r2SCAN+rVV10 predicts that substrate-free 1L 2H-WSe₂ with one Zn adatom (remark: not checked against measurements) has a binding energy of the free neutral atom to the sheet (positive if bound) of 0.18 eV.
r2SCAN+rVV10 predicts that free-standing single layer of 1T-PtSe₂ with one adsorbed chromium atom (remark: the same atoms are lower as another defect; not checked against measurements) has a binding energy of the free neutral atom to the sheet (positive if bound) of 1.96 eV.